First-principles data

At the LAK level, Zr$_4$PtCu in I422, tetragonal (remark: doubtful: it includes the strain energy of another functional's geometry) shows a formation energy from the elements of -0.4 eV/atom.